Crystal & Space group & Functional & Result \\
\hline
tetragonal TiRuRhZn & P4mm & PET-MAD-S 1.6 (machine-learned potential) & Voigt–Reuss–Hill shear modulus 83.11 GPa; Hill-averaged Young's modulus 217.3 GPa; stiffness matrix element C11 305.9 GPa; stiffness matrix element C12 148.7 GPa; stiffness matrix element C13 120.2 GPa; stiffness matrix element C33 303.1 GPa \\
tetragonal ZrMnGe & I4/mmm & PET-OMat-S (machine-learned potential) & Voigt–Reuss–Hill shear modulus 72.04 GPa; Hill-averaged Young's modulus 181.4 GPa; stiffness matrix element C11 177.0 GPa; stiffness matrix element C12 118.8 GPa; stiffness matrix element C13 80.93 GPa; stiffness matrix element C33 213.5 GPa \\
Ca5Pd4Au & P4/mmm & PET-OMAD-S (machine-learned potential) & Voigt–Reuss–Hill shear modulus 22.12 GPa; Hill-averaged Young's modulus 58.95 GPa; stiffness matrix element C11 78.10 GPa; stiffness matrix element C12 50.08 GPa; stiffness matrix element C13 47.94 GPa; stiffness matrix element C33 80.24 GPa \\
trigonal Pt$_7$Ni$_2$ & P$\bar{3}$1m & PET-OMat-S (machine-learned potential) & Voigt–Reuss–Hill shear modulus 65.54 GPa; Hill-averaged Young's modulus 179.2 GPa; stiffness matrix element C11 327.1 GPa; stiffness matrix element C12 185.1 GPa; stiffness matrix element C13 166.5 GPa; stiffness matrix element C33 336.1 GPa \\
tetragonal TiAl$_8$ & I4/mmm & SevenNet-l3i5 (machine-learned potential) & Voigt–Reuss–Hill shear modulus 18.94 GPa; Hill-averaged Young's modulus 53.19 GPa; stiffness matrix element C11 103.5 GPa; stiffness matrix element C12 87.10 GPa; stiffness matrix element C13 80.69 GPa; stiffness matrix element C33 134.2 GPa \\
hexagonal Mg$_3$Y$_3$Ir$_2$Au & P$\bar{6}$2m & MACE-MPA-0 (machine-learned potential) & Voigt–Reuss–Hill shear modulus 36.99 GPa; Hill-averaged Young's modulus 96.90 GPa; stiffness matrix element C11 125.3 GPa; stiffness matrix element C12 56.12 GPa; stiffness matrix element C13 70.54 GPa; stiffness matrix element C33 120.3 GPa \\
orthorhombic TaW$_5$Mo$_6$ & Immm & SevenNet-l3i5 (machine-learned potential) & Voigt–Reuss–Hill shear modulus 65.85 GPa; Hill-averaged Young's modulus 183.0 GPa; ν$_{VRH}$ 0.390; polycrystalline P-wave velocity 5.038 km s⁻¹; transverse sound velocity v$_t$ of the polycrystalline aggregate 2.142 km s⁻¹; Θ$_D$ (elastic) 285.1 K \\
rhombohedral SnSi$_6$C$_7$ & R3 & PBEsol & Voigt–Reuss–Hill shear modulus 166.1 GPa; Hill-averaged Young's modulus 393.2 GPa; stiffness matrix element C11 459.1 GPa; stiffness matrix element C12 96.92 GPa \\